Simulation summary

HfMo3V2N6 (#156) was studied in DFT-LDA, where its near-Fermi-level density of states (DOS, window half-width ≈ 0.4 eV) equals 0.446 states/eV per atom.
TaPtSi (#62) (+1.5% biaxial strain in the (001) plane) was studied in GGA-PBEsol, where its near-Fermi-level density of states (DOS, window half-width ≈ 0.4 eV) equals 0.513 states/eV per atom, its strain-induced change in total energy equals 7.461 meV per atom and its mean in-plane normal stress in the tension-positive convention equals 5.323 GPa.
Within r2SCAN meta-GGA, Y2Ru2O7 (Fd-3m) (remark: doubtful: the average over energy may be far from the value at the Fermi level itself, and can even change the other way) is found to have a near-Fermi-level density of states (DOS, window half-width ≈ 0.4 eV) of 0.241 states/eV per atom.
Within r2SCAN meta-GGA, La3Pd4Ag4 (Immm) is found to have a near-Fermi-level density of states (DOS, window half-width ≈ 0.4 eV) of 0.468 states/eV per atom, a Voigt–Reuss–Hill shear modulus of 19.01 GPa, a Young's modulus (Voigt–Reuss–Hill average) of 53.17 GPa, a VRH Poisson's ratio of 0.399, a longitudinal sound speed in the polycrystalline material of 3.593 km/s and a transverse acoustic velocity vT in polycrystalline form of 1.474 km/s.